Calculated properties

DFT (r2SCAN) gives the Asᵢ defect in cubic BP (charge +1) a distance from As to P (the 2nd nearest P) of 2.45 Å and a stretching force constant between As and P (the 2nd nearest P) of 5.9 eV/Å².